DFT results

| compound | case | functional | remark | result |
|---|---|---|---|---|
| Ce:ZrO<sub>2</sub> (tetragonal P42/nmc, 12.5 cat.% Ce, clustered on adjacent cation sites) | variable-cell relaxation to zero stress, Zr<sub>28</sub>Ce<sub>4</sub>O<sub>64</sub> supercell | LDA | the same calculation in r2SCAN+rVV10 missed its lab check | average low-frequency dielectric constant at constant strain 40.1; smallest principal value of ε<sub>r</sub>^S (static) 22.2; intermediate principal value of the clamped static dielectric tensor 48.7; maximum principal value of the clamped static dielectric tensor (constant strain) 49.4 |
| Hf<sub>0.5</sub>Zr<sub>0.5</sub>O<sub>2</sub>:Lu (Pca2₁, 12.5% cation-site substitution, 3.12% of O sites vacant for charge balance) | fully relaxed Hf<sub>14</sub>Zr<sub>14</sub>Lu<sub>4</sub>O<sub>62</sub> supercell, one special quasi-random structure | PBEsol | - | average low-frequency dielectric constant at constant strain 25.8; static dielectric tensor component ε<sub>11</sub> at fixed strain, with 1 along the long axis a 21.5; ε<sub>22</sub>^S (static) 25.8; static relative permittivity ε<sub>r</sub> along the polar c-axis at constant strain 30.1 |
| rutile TiO2 with 1 Zr for Ti in 8 formula units | (101) film clamped to the lattice of RuO2, space group P-1, the ideal rutile cell's axes, single domain at 0 K and fixed strain | r²SCAN+rVV10 with PBEsol's Born charges and ε∞ | this method missed its lab check; a very soft mode makes the permittivity uncertain normal to the film; functionals disagree on whether it's polar; for one orientation of the dopants; undoped rutile TiO2 comes out much too soft | average static permittivity ⟨ε<sub>s</sub>⟩ 226; static dielectric constant perpendicular to the film 385; static dielectric constant along a 245; b-axis static dielectric constant 148; static dielectric tensor component ε<sub>cc</sub> 284 |
| RP-structured Sr<sub>3</sub>Ti<sub>2</sub>O<sub>7</sub> | (001) layer, -0.5% equibiaxial strain, I4/mmm monodomain, Ruddlesden-Popper aristotype axes a ≤ b, constant-strain conditions at 0 K | r²SCAN+rVV10 with PBEsol's Born charges and ε∞ | this method missed its lab check | average static permittivity ⟨ε<sub>s</sub>⟩ 76.6; static dielectric constant perpendicular to the film 29.2; static dielectric constant along a 100; b-axis static dielectric constant 100; static dielectric tensor component ε<sub>cc</sub> 29.2 |
| HfO<sub>2</sub> with the monoclinic P21/c structure, Ca acceptors on 6.25% of the cation sublattice, O-site vacancies (3.12%) providing charge compensation | fully relaxed Hf<sub>30</sub>Ca<sub>2</sub>O<sub>62</sub> supercell, one special quasi-random structure | HSE06 | - | average low-frequency dielectric constant at constant strain 16.8; smallest principal value of ε<sub>r</sub>^S (static) 14.6; intermediate principal value of the clamped static dielectric tensor 17.3; maximum principal value of the clamped static dielectric tensor (constant strain) 18.4 |
| tetragonal HfO<sub>2</sub> (P42/nmc) with cation sites 12.5% occupied by Ta and 3.12% vacant as charge compensation | fully relaxed Hf<sub>27</sub>Ta<sub>4</sub>O<sub>64</sub> supercell, one special quasi-random structure | HSE06 | the same calculation in r2SCAN+rVV10 missed its lab check; the tetragonal cell is distorted, and is tetragonal only on average; linear only in small fields | average low-frequency dielectric constant at constant strain 41.1; smallest principal value of ε<sub>r</sub>^S (static) 21.4; intermediate principal value of the clamped static dielectric tensor 38.6; maximum principal value of the clamped static dielectric tensor (constant strain) 63.4 |
| Hf-alloyed anatase TiO<sub>2</sub> with 4 Hf on the Ti sublattice per 8 formula units | single quasirandom P21 supercell at zero stress, a ≤ b along the ideal anatase axes, single-domain state at 0 K with strain held fixed | LDA | the same calculation in r2SCAN+rVV10 missed its lab check; a very soft mode makes the permittivity uncertain along one axis; the cell is polar, so this may be a frozen ferroelectric's response | average static permittivity ⟨ε<sub>s</sub>⟩ 83.3; static dielectric constant along a 115; b-axis static dielectric constant 115; static dielectric tensor component ε<sub>cc</sub> 19.0 |
| ZrO<sub>2</sub> (polar orthorhombic, Pca2_1) co-doped with Al on 6.25% and Sc on 6.25% of cation sites, with charge-compensating vacancies on 3.12% of the O sublattice | fully relaxed Zr<sub>28</sub>Al<sub>2</sub>Sc<sub>2</sub>O<sub>62</sub> supercell, one special quasi-random structure | r²SCAN+rVV10 | a more distorted form of the stress-free polar phase is lower; linear only in small fields | average low-frequency dielectric constant at constant strain 31.2; static dielectric tensor component ε<sub>11</sub> at fixed strain, with 1 along the long axis a 20.5; ε<sub>22</sub>^S (static) 27.3; static relative permittivity ε<sub>r</sub> along the polar c-axis at constant strain 45.6 |